At the DFT (r2SCAN) level, MgPd2Cu [I4/mmm] shows an enthalpy of formation of -0.48 eV/atom.
According to DFT (r2SCAN), Zr2FeZn [P4/mmm] has a magnetization of 0.073 T and a spin polarisation P(E_F) of -3 %.
At the DFT (r2SCAN) level, Y5PtGa2 [I4/mcm] shows an Im ε_inter at ħω = 0.5 eV of 64, an Im ε_inter at ħω = 0.75 eV of 44, an Im ε_inter at ħω = 1 eV of 33, an Im ε_inter at ħω = 1.25 eV of 28, an Im ε_inter at ħω = 1.5 eV of 26 and an Im ε_inter at ħω = 2 eV of 14.
At the DFT (r2SCAN) level, MnNiPdAl [F-43m] shows a magnetization of 1.00 T and a spin polarisation P(E_F) of -38 %.
According to DFT (r2SCAN), LiNd6O4(BO3)3F2 [C2/c] has a n(F 2p) per atom summed over filled states of 5.6 and a normalized first moment of the occupied F 2p projected density of states about the VBM of -3.93 eV.
According to DFT (r2SCAN), Ba2Pd4GeAs3 [P-4m2] has a first-neighbor distance r(Pd–As) of 2.57 angstrom, a first-neighbor distance r(Pd–Ge) of 2.57 angstrom and a first-neighbor distance r(Ba–Pd) of 3.43 angstrom.
At the DFT (r2SCAN) level, Ba2Pt4Ga3Al [P-4m2] shows an unscreened Drude plasma frequency ħω_p of 4.52 eV, a lowest bare plasma energy over all polarisations of 2.82 eV, a ħω of the lowest plasmon of 12.05 eV, a plasmonic quality factor −ε_1/ε_2 at 633 nm of 0.68, a total solar absorptance of an opaque surface of 35 % and a VLT (10 nm film) of 37 %.
According to r2SCAN+rVV10, selenium dioxide [P4_2/mbc] has a principal component of the electric field gradient at the selenium site of -39.4 ×10²¹ V/m² and an EFG asymmetry parameter η at the Se site of 0.23.